* Al3Ni2Tm (space group #191): r2SCAN unscreened plasma energy of free electrons 4.17 eV, least unscreened plasma energy over polarisations 3.75 eV, lowest plasmon 15.89 eV, plasmonic quality −ε1/ε2 at 633 nm 0.04, sunlight absorbed by an opaque piece 39 %, daylight through a 10 nm film 32 %
* Bi3NiSr (space group #31): r2SCAN+rVV10 unscreened plasma energy of free electrons 3.59 eV, least unscreened plasma energy over polarisations 3.35 eV, lowest plasmon 12.56 eV, plasmonic quality −ε1/ε2 at 633 nm 0.23, sunlight absorbed by an opaque piece 39 %, daylight through a 10 nm film 24 %
* Zn8Ir4Sr (space group #139): r2SCAN unscreened plasma energy of free electrons 5.32 eV, least unscreened plasma energy over polarisations 4.36 eV, lowest plasmon 13.48 eV, plasmonic quality −ε1/ε2 at 633 nm 0.45, sunlight absorbed by an opaque piece 39 %, daylight through a 10 nm film 45 %
* Rh2SrGe (space group #63): r2SCAN unscreened plasma energy of free electrons 1.90 eV, least unscreened plasma energy over polarisations 1.50 eV, lowest plasmon 12.40 eV, plasmonic quality −ε1/ε2 at 633 nm 0.03, sunlight absorbed by an opaque piece 46 %, daylight through a 10 nm film 33 %
* SnAu4Y (space group #191): r2SCAN unscreened plasma energy of free electrons 5.63 eV, least unscreened plasma energy over polarisations 4.20 eV, lowest plasmon 11.43 eV, plasmonic quality −ε1/ε2 at 633 nm 0.95, sunlight absorbed by an opaque piece 27 %, daylight through a 10 nm film 27 %
* D019 AlTi3: r2SCAN unscreened plasma energy of free electrons 2.23 eV, least unscreened plasma energy over polarisations 1.65 eV, lowest plasmon 6.02 eV, sunlight absorbed by an opaque piece 41 %, daylight through a 10 nm film 19 %, width of hyperbolic range 0.00 eV
* GaBa (space group #62): r2SCAN unscreened plasma energy of free electrons 2.04 eV, least unscreened plasma energy over polarisations 1.41 eV, lowest plasmon 9.49 eV, sunlight absorbed by an opaque piece 51 %, daylight through a 10 nm film 26 %, width of hyperbolic range 0.00 eV
* Zn4AuMn (space group #191): r2SCAN unscreened plasma energy of free electrons 5.62 eV, least unscreened plasma energy over polarisations 5.01 eV, lowest plasmon 13.73 eV, plasmonic quality −ε1/ε2 at 633 nm 0.16, sunlight absorbed by an opaque piece 32 %, daylight through a 10 nm film 17 %